DFT results

Formula, System, Method, Remark, Result
EuGe2-type calcium disilicide, -, r2SCAN + Boltzmann transport with electron-phonon scattering, this method missed its lab check, "electron-phonon resistivity at 295 K along [100] 20.1 uOhm cm; ρ_c(295 K), phonon-limited 32.6 uOhm cm; phonon-limited electrical resistivity at 295 K from the direction-averaged conductivity 23.1 uOhm cm; electron mean free path λ at 295 K, from the ρλ product and the phonon-limited resistivity 17.1 nm"
clean Ir(111), "Cl atom (bonded to 3 Ir of the surface; one of 2 alike) of the adsorbed product of the step MoO2Cl* → MoO2* + Cl* (earlier: MoO2Cl2 dissociates at its bond to Cl), surface concentration Γ = 0.98 nm⁻²", r2SCAN ΔSCF on r2SCAN+rVV10 geometries, not checked against measurements; the product may have lower forms, "Cl 2p3/2 binding energy plus the adsorbate-free surface's work function minus the 2p3/2 binding energy of Cl bonded to Mo in gaseous MoO2Cl2 -2.28 eV; initial-state part of BE(Cl 2p3/2) + Φ(adsorbate-free surface) − BE(2p3/2 of Mo-bonded Cl in MoO2Cl2 gas) 1.04 eV; Cl 2p3/2 final-state shift (screening part only) vs. Mo-bonded Cl in MoO2Cl2(g), after adding the adsorbate-free surface work function -3.32 eV"
amorphous Si3N4 with 4.3 NH2 and 4.3 NH per nm², "reaction [C2HN3]H* + RuO4 → [C2HN3]ORuO2(OH)* at a full inhibitor layer of 1,2,4-triazole (bound by triazole + NH2* → C2H2N3* + NH3; 3.4 per nm²), less one molecule per cell,, 1.16 nm² cell", r2SCAN+rVV10, one patch of a glass that a learned potential made; the slab has a lower form, reacting H-O distance at the transition state 1.50 Å; reacting C-O distance at the transition state 1.66 Å; reacting C-H distance at the transition state 1.18 Å
the reaction SiHBr* → SiBr* + H* on Si-terminated TiSi(210) (axes b < c < a), -, harmonic transition-state theory on RPBE//rev-vdW-DF2, -, "log10 of the forward rate constant in s⁻¹ at 200 °C 9.1; log10 of the forward rate constant in s⁻¹ at 300 °C 9.9; log10 of the forward rate constant in s⁻¹ at 400 °C 10.4; lg(k_rev/s⁻¹) at 300 °C, site-normalised, unit coverages 11.5"
antipolar o-ZrO2 (Pbca) with 6.25% of cation sites occupied by Ga and 6.25% by Ta, "fully relaxed Zr28Ga2Ta2O64 supercell, one special quasi-random structure", r2SCAN+rVV10, -, ECN(O) 3.4; mean bond distance of O to its bonded neighbours 2.131 Å
PtI2 adsorbed on Si-terminated PtSi(011) (axes b < a < c), -, rev-vdW-DF2, -, nearest-neighbour Pt_ads–Si_surf distance 2.29 Å; shortest platinum-platinum bond from adsorbate to surface 2.77 Å; nearest-neighbour I_ads–Si_surf distance 2.58 Å; maximum Pt–I bond distance in the adsorbate 2.80 Å
RuCl(CO)2* → RuCl(CO)* + CO* on Ru(0001), -, rev-vdW-DF2, this method puts whole depositions too far uphill, "energy change of the surface reaction, each species adsorbed on its own -0.45 eV"
"(111) surface of copper, initially bare, with 1.5 fluorine atoms added per square nanometer", "recoil ejection of CuF from the surface, kick along the outward normal to the group CuF as a whole with ligands that it shared with its neighbours, which has 9 Cu-Cu and 2 F-Cu bonds to the surface and whose Cu lies 1.40 Å below the highest atom, 0.66 nm² cell at 0 K, one trajectory after a recoil of 5.423 eV", r2SCAN molecular dynamics, "may be off, as the trajectory didn't conserve energy well", change in potential energy ΔU at t = 15.36 fs 0.64 eV; change in potential energy ΔU at t = 30.81 fs 1.28 eV; change in potential energy ΔU at t = 47.17 fs 2.16 eV; change in potential energy ΔU at t = 66.33 fs 2.93 eV; change in potential energy ΔU at t = 89.22 fs 3.77 eV; change in potential energy ΔU at t = 115.37 fs 4.28 eV
polar Pca2₁ HfO2 with cation-site Y and anion-site F fractions of 6.25% and 3.12% respectively, "stress-free boundary conditions, one quasirandom Hf30Y2O62F2 simulation cell, whole-cell polarization switching that swaps polar and spacer layers", r2SCAN+rVV10, another path to the same state is lower, volume per cation site at the transition state 35.53 Å^3; theoretical band-gap energy (at the transition state) 5.40 eV
"hydroxylated monoclinic ZrO2(-111), with 4.5 bridging OH per nm²", "reaction O-H* + Ru(EtCp)2 → O-Ru(EtCp)* + EtCpH (Ru(EtCp)2 = bis(ethylcyclopentadienyl)ruthenium) at a full inhibitor layer of butanal (bound by butanal + H* → C4H9O*; 3.0 per nm²), 1.33 nm² cell, gas at 10 Pa", transition-state theory on ωB97M-V//r2SCAN+rVV10, "not checked against measurements; from a constrained structure, not a true saddle; with estimated vibrations", "common logarithm of the forward reaction rate coefficient (per second, from the adsorbed state) at 250 °C -28.3"
B_Si substitutional defect at the coincidence-site interface of tetragonal-phase MoSi2(110) and Ti-terminated TiN(111), "one solute per 0.71 nm² of interface, lattice-matched at 4:9 surface cells with a 0.1° twist, mismatch strain of 0.9% and 0.6% taken up by TiN", DFT (r2SCAN), "not checked against measurements; an idealized interface, with no sites tried inside the TiN", impurity segregation energy at the most favourable site with respect to a substitutional lattice site in bulk MoSi2 (negative = exothermic) -0.96 eV
Al(111) with 3.6×10¹⁴ F/cm² on its terrace, "etch step *AlF + *F → AlF2(g) (the Al is an adatom, and takes F from the terrace), lateral cell area of 1.10 nm²", r2SCAN+rVV10, not checked against measurements; a lower path may exist; the saddle may be that of another motion, "reaction barrier 0.18 eV; E_a,rev (from the adsorbed products) 0.69 eV"
the gas-phase reaction H2O + SiCl(OSiH3)3 → HCl + Si(OH)(OSiH3)3, second reactant: a molecular model of a chloride; surface modeled: silica, PW6B95-D3(BJ)//ωB97X-D3(BJ), not checked against measurements, singlet TS enthalpy relative to isolated reactants (T = 298 K) 62.9 kJ mol⁻¹
H3PO4-induced splitting of the Si–N bond in a water-solvated silicon nitride cluster (Si(NH2)3-N(SiH3)2), "3 added explicit waters, c(etchant) = 1 mol/L, associative path instead of the lowest path located", ωB97M-V/C-PCM//B3LYP-D4, "this method missed its lab check; rough, as a constrained structure stands in for a saddle; ωB97M-V's Si-N barriers are far below those from measured etch rates", maximum Gibbs energy rise from the reactants or any minimum to a later transition state at 25 °C 77.3 kJ mol⁻¹
amorphous SiO2 with 4.1 OH/nm², "reaction O-H* + SiCl4 → O-SiCl3* + HCl, supercell area 1.45 nm², p_gas = 10 Pa", transition-state theory on rev-vdW-DF2//r2SCAN+rVV10, this method missed its lab check on sticking probabilities; one patch of a glass that a learned potential made; the slab has a lower form, "decadic logarithm of the reverse reaction rate constant, k in s⁻¹, at 250 °C 0.0; log10 of the reactive sticking probability at 250 °C -10.7"
amorphous phase of In-Ga-Zn-O with 1:3:6 cation stoichiometry, "11 non-hydroxyl O atoms (those within 4 Å of the defect) at interstitial H (charge +1; as a hydroxyl; nearest metals Ga at 2.4 Å, Zn at 2.4 Å, Ga at 2.6 Å, In at 2.9 Å and Ga at 3.1 Å)", DFT (r2SCAN), "not checked against measurements; a learned potential made the glass; without the cell's charged background, about 0.2 eV higher per unit of positive charge", "mean O 1s binding energy shift in the initial-state approximation, relative to the same atoms without the defect 0.14 eV"